[r2SCAN meta-GGA] amorphous La0.5Ti0.38Zr0.12O1.75 (remark: a learned potential made the glass): static dielectric constant = 23.5
[r2SCAN meta-GGA] amorphous Zn0.52Ge0.3W0.12Al0.06O1.57 (remark: a learned potential made the glass): static dielectric constant = 12.1
[r2SCAN meta-GGA] amorphous Hf94Ti6 oxide (remark: a learned potential made the glass): static dielectric constant = 19.6
[r2SCAN meta-GGA] amorphous S22Sb26Se52 (remark: a learned potential made the glass): static dielectric constant = 19.0